First-principles data

formula, symmetry, system, method, remark, result
LiAgSe (lithium silver selenide), "P2_1, No. 4", "biaxial ε_∥ = +1%, (001) plane", PET-OMat-S+D3(BJ) (machine-learned potential), doubtful, "energy relative to the unstrained cell 0.939 meV/atom; mean in-plane stress, positive in tension 0.721 GPa"
ordered Ge2.5Si0.5N4, "Pm, No. 6", uniaxial [010] strain of -1%, MACE-MPA-0 (machine-learned potential), -, "energy relative to the unstrained cell 1.235 meV/atom; uniaxial stress, positive in tension -3.230 GPa"